With r²SCAN+rVV10//rev-vdW-DF2, we obtain for CH$_{3}$C(C)CH$_{3}$ on the γ-TiAl(110) surface terminated by Al (remark: the same calculation in rev-vdW-DF2 missed its lab check; the slab's lower magnetic state isn't used) an energy of formation from CH$_{4}$(g) and H$_{2}$(g) of 3.55 eV.
With DFT-r2SCAN, we obtain for tantalum vacancy in amorphous Ta$_{50}$Si$_{20}$N$_{30}$ (average over sites) (remark: not checked against measurements; a learned potential made the glass; sites were chosen for an easy hop of the host's atom) an energy of formation with respect to bulk Ta of 1.40 eV.
With HSE06 (relaxed in HSE06), we obtain for N on O's site in amorphous In-Ga oxide (In:Ga = 1:5) (at an O site originally bonded to Ga at 1.84 Å, Ga at 1.84 Å, Ga at 1.92 Å, Fermi level at the conduction band minimum, against ½N2 and ½O2) (remark: a learned potential made the glass; not checked against measurements, and a related check on crystals missed; one site in one model; includes a lasting rearrangement of the glass) an E$_{form}$, charge state +1 of 5.21 eV.
Calculations on CHCHCHCHCH adsorbed on N/Ti-terminated TiN(100) with r²SCAN+rVV10//rev-vdW-DF2 (remark: the same calculation in rev-vdW-DF2 missed its lab check) yield an energy of formation from CH$_{4}$(g) and H$_{2}$(g) of 7.41 eV.
With optB88-vdW//rev-vdW-DF2, we obtain for CNH adsorbed on Al$_{3}$Sc(111) exposing both Al and Sc atoms (remark: the same calculation in rev-vdW-DF2 missed its lab check) a ΔE$_{form}$ with CH$_{4}$, NH$_{3}$ and H$_{2}$ gases as the energy reference of 1.77 eV.
Calculations on the SiBrN(CH$_{3}$)$_{2}$ adsorbate on the Si termination of TiSi(210) (axis convention b < c < a) with RPBE//rev-vdW-DF2 (remark: the same calculation in rev-vdW-DF2 missed its lab check) yield a formation energy with respect to gaseous CH$_{4}$, NH$_{3}$, SiH$_{4}$, HBr and H$_{2}$ of 1.08 eV.
With optB88-vdW//rev-vdW-DF2, we obtain for CH2CHCH2 adsorbed on Mo(110) (remark: the same calculation in rev-vdW-DF2 missed its lab check) an energy of formation from CH$_{4}$(g) and H$_{2}$(g) of 1.24 eV.
Calculations on IrH(PF$_{3}$) adsorbed on IrAl(110) exposing both Al and Ir atoms with optB88-vdW//rev-vdW-DF2 (remark: the same calculation in rev-vdW-DF2 missed its lab check) yield an E$_{form}$ using solid Ir and HF, PH$_{3}$ and H$_{2}$ gases as references of -2.76 eV.
With HISS, we obtain for one N atom replacing one O atom in amorphous In-Ga-Zn oxide (In:Ga:Zn atomic ratio 3:1:1) (O site with bonds to Zn (1.91, 1.94 Å) and In (2.10 Å) before defect formation, ε$_{F}$ at the CBM, μ = ½E(N$_{2}$) and ½E(O$_{2}$)) (remark: a learned potential made the glass; not checked against measurements, and a related check on crystals missed; one site in one model; may include the glass's own relaxation) an E$_{form}$, charge state -1 of 4.17 eV.
With RPBE//rev-vdW-DF2, we obtain for atomic Ru adsorbed on Ru/Si-terminated CsCl-type RuSi(110) (remark: the same calculation in rev-vdW-DF2 missed its lab check) a formation energy with respect to Ru(s) of 1.63 eV.
Calculations on SiClCH3 adsorbed on Si-terminated TaSi2(10-12) with r²SCAN+rVV10//rev-vdW-DF2 (remark: the same calculation in rev-vdW-DF2 missed its lab check) yield a formation energy w.r.t. CH$_{4}$(g) + SiH$_{4}$(g) + HCl(g) + H$_{2}$(g) of -1.26 eV.
With HISS, we obtain for a single O$_{2}$ molecule in an interstitial position in amorphous 3:1 In-Ga oxide (void-adjacent site where it sits as triplet O$_{2}$ in charge state 0, neither O bonded to a metal, E$_{F}$ at the CBM, relative to O$_{2}$ gas) (remark: a learned potential made the glass; not checked against measurements, and a related check on crystals missed; without dispersion; one site in one model) an E$_{form}$, charge state 0 of 1.37 eV, an E$_{form}$, charge state -1 of 0.47 eV and an E$_{form}$, charge state -2 of -0.36 eV.
With DFT-HSE06, we obtain for F on O's site in amorphous In-Ga-Zn oxide (In:Ga:Zn = 1:3:6) (at an O site originally bonded to Ga at 1.87 Å, Zn at 1.97 Å, Zn at 2.05 Å, Zn at 2.05 Å, Fermi level at the conduction band minimum, against ½F2 and ½O2) (remark: a learned potential made the glass; not checked against measurements; one site in one model; the ion has left its site, so it's more like an interstitial near a neutral vacancy; includes a lasting rearrangement of the glass) an E$_{form}$, charge state -1 of 0.83 eV.
Calculations on fluorine interstitial (F_i) in amorphous In-Zn oxide with In:Zn = 1:1 (at a site where it rests at charge -1 as a fluoride ion, with F bonded to Zn at 2.15 Å, In at 2.17 Å, Zn at 2.29 Å, Zn at 2.42 Å, Fermi level at the conduction band minimum, against ½F2) with DFT-HSE06 (remark: a learned potential made the glass; not checked against measurements; one site in one model) yield an E$_{form}$, charge state -1 of -2.69 eV.
With RPBE//rev-vdW-DF2, we obtain for Rh(111) with adsorbed CH$_{2}$CNHCH$_{2}$ (remark: the same calculation in rev-vdW-DF2 missed its lab check) a ΔE$_{form}$ with CH$_{4}$, NH$_{3}$ and H$_{2}$ gases as the energy reference of 4.29 eV.
Calculations on NH adsorbed on Si-terminated hexagonal MoSi2(10-11) with rev-vdW-DF2 (remark: this method missed its lab check) yield an energy of formation from NH$_{3}$(g) and H$_{2}$(g) of -0.66 eV.
With DD-PBE0, we obtain for one F atom replacing one O atom in amorphous In-Ga-Zn oxide (In:Ga:Zn atomic ratio 5:1:6) (Fermi level at the conduction band edge, reference states ½F$_{2}$ and ½O$_{2}$, oxygen site with original nearest neighbors Ga (1.87 Å) and Zn (2.02, 2.10, 2.14 Å)) (remark: a learned potential made the glass; not checked against measurements; one site in one model; may include the glass's own relaxation) an E$_{form}$, charge state +1 of -1.10 eV and an E$_{form}$, charge state -1 of -0.23 eV.
Calculations on vacant O site near the boundary between non-crystalline Al$_{2}$O$_{3}$ and non-crystalline InGaZnO$_{4}$ (5.1 Å from interface 2 in a-Al$_{2}$O$_{3}$, coordinated by 3 Al, E$_{F}$ at the a-InGaZnO$_{4}$ VBM, chemical potential referenced to O$_{2}$ molecules) with DFT-HSE06 (remark: one site in one model; not checked against measurements) yield an E$_{form}$(q = +1) of 2.87 eV and an E$_{form}$(q = 0) of 5.97 eV.
Calculations on vacant O site near the boundary between non-crystalline Al$_{2}$O$_{3}$ and non-crystalline SiO$_{2}$ (z = 0.1 Å into a-SiO$_{2}$ (z = 0 at interface 2), bonding neighbors: 1 Al, 1 Si, E$_{F}$ = 0 at the a-Al$_{2}$O$_{3}$ VBM, O$_{2}$ molecules as chemical potential reference) with HISS (remark: one site in one model; a nearby site is lower; a lower state of another sort isn't counted; includes a wider rearrangement of the stack; not converged with the cell's size; not checked against measurements) yield an E$_{form}$(q = +2) of 1.03 eV.
Calculations on CHCHN adsorbed on NiAl(110) exposing both Al and Ni atoms with optB88-vdW//rev-vdW-DF2 (remark: the same calculation in rev-vdW-DF2 missed its lab check) yield a ΔE$_{form}$ with CH$_{4}$, NH$_{3}$ and H$_{2}$ gases as the energy reference of 2.74 eV.
With r²SCAN+rVV10//rev-vdW-DF2, we obtain for CH$_{3}$CCHC(CH$_{3}$)O adsorbed on CoSi(100) exposing both Co and Si atoms (remark: the same calculation in rev-vdW-DF2 missed its lab check; the slab's lower magnetic state isn't used) a ΔE$_{form}$ with CH$_{4}$, H$_{2}$O and H$_{2}$ gases as the energy reference of 4.40 eV.
With optB88-vdW//rev-vdW-DF2, we obtain for COH adsorbed on CoAl(110) exposing both Al and Co atoms (remark: the same calculation in rev-vdW-DF2 missed its lab check) a ΔE$_{form}$ with CH$_{4}$, H$_{2}$O and H$_{2}$ gases as the energy reference of 1.04 eV.
Calculations on Ni(111) with adsorbed CH$_{3}$N(CH$_{2}$)CH$_{2}$CH(CH$_{3}$)O with r²SCAN+rVV10//rev-vdW-DF2 (remark: the same calculation in rev-vdW-DF2 missed its lab check) yield a formation energy w.r.t. CH$_{4}$(g) + NH$_{3}$(g) + H$_{2}$O(g) + H$_{2}$(g) of 3.82 eV.
With PBEsol on r²SCAN geometries, we obtain for the neutral V$_{W}$ defect in W (Pm$\bar{3}$n) (remark: not checked against measurements) an energy of formation of 3.75 eV.
With HISS, we obtain for nitrogen substituting for oxygen in amorphous InGaZnO$_{4}$ (at an O site originally bonded to In at 2.06 Å, Zn at 2.16 Å, In at 2.21 Å, In at 2.24 Å, Fermi level at the conduction band minimum, against ½N2 and ½O2) (remark: a learned potential made the glass; not checked against measurements, and a related check on crystals missed; a single hole may be bound too weakly; one site in one model) an E$_{form}$, charge state 0 of 4.91 eV.
With RPBE//rev-vdW-DF2, we obtain for SiF2N(CH3)2 adsorbed on Si-terminated C49-TiSi2(021) (axes a < c < b) (remark: the same calculation in rev-vdW-DF2 missed its lab check) a formation energy with respect to gaseous CH$_{4}$, NH$_{3}$, SiH$_{4}$, HF and H$_{2}$ of -0.19 eV.
Calculations on SiH3 adsorbed on Si-terminated IrSi(011) (axes b < a < c) precovered with 3.2 (Cp) per nm² (lateral cell area: 1.57 nm²) with optB88-vdW//rev-vdW-DF2 (remark: the same calculation in rev-vdW-DF2 missed its lab check on clean surfaces) yield an energy of formation from SiH$_{4}$(g) and H$_{2}$(g) of -1.48 eV.
Calculations on Rh(C$_{2}$H$_{4}$)(CO)$_{2}$ adsorbed on RhAl(110) exposing both Al and Rh atoms with r²SCAN+rVV10//rev-vdW-DF2 (remark: the same calculation in rev-vdW-DF2 missed its lab check) yield an E$_{form}$ using solid Rh and CH$_{4}$, H$_{2}$O and H$_{2}$ gases as references of 4.12 eV.
With r²SCAN+rVV10//rev-vdW-DF2, we obtain for SiC on Al-terminated RuAl(100) (remark: the same calculation in rev-vdW-DF2 missed its lab check) a ΔE$_{form}$ with CH$_{4}$, SiH$_{4}$ and H$_{2}$ gases as the energy reference of 2.56 eV.
With DFT-HSE06, we obtain for fluorine incorporated in place of oxygen in an amorphous In-Zn-O network (In-to-Zn ratio of 1 to 2) (oxygen position formerly bound to four indium atoms at 2.11, 2.13, 2.26 and 2.32 Å, Fermi level at the bottom of the conduction band, relative to half a molecule each of F$_{2}$ and O$_{2}$) (remark: a learned potential made the glass; not checked against measurements; one site in one model; the ion has left its site, so it's more like an interstitial near a neutral vacancy; includes a lasting rearrangement of the glass) an E$_{form}$, charge state -1 of 0.31 eV.
Calculations on chlorine interstitial (Cl_i) in amorphous In-Zn oxide with In:Zn = 5:1 (at a site where it rests at charge -1 as a chloride ion, with Cl bonded to Zn at 2.41 Å, Zn at 2.42 Å, In at 2.83 Å, Fermi level at the conduction band minimum, against ½Cl2) with HISS (remark: a learned potential made the glass; not checked against measurements; one site in one model) yield an E$_{form}$, charge state -1 of -1.53 eV.
With rev-vdW-DF2, we obtain for cyclo[CH(SiCl$_{2}$)CHCHCHCH]* on Si-terminated RhSi(011) (MnP structure, b < a < c) (remark: this method missed its lab check) a formation energy w.r.t. HCl(g) + SiH$_{4}$(g) + CH$_{4}$(g) + H$_{2}$(g) of 1.44 eV.